First-principles data

With GGA-PBEsol, we obtain for an isolated sheet of SSe3Ta2Te4V2 (with the lattice vectors of Ta2Nb2Se3STe4) a D(E) averaged from about 0.2 eV below to about 0.2 eV above EF of 0.475 states/eV per atom, a spin polarisation near the Fermi level of -10.37 % and a max. atomic spin moment ms of 1.269 μ_B.